a-InGaZnO4 obtained at a quenching rate of 3 K ps⁻¹, O atom (bonded to 1 Ga and 2 Zn; 3.85 Å from the defect) at interstitial H (charge +1; as a hydroxyl; nearest metals In at 2.3 Å, Zn at 2.4 Å, Zn at 2.4 Å, Ga at 2.7 Å and In at 2.8 Å) | LAK on r²SCAN geometries (remark: such values missed their lab check; a learned potential made the glass; includes a lasting rearrangement of the glass; the sign means little, as η is near 1) | C_Q(¹⁷O): -4.07 MHz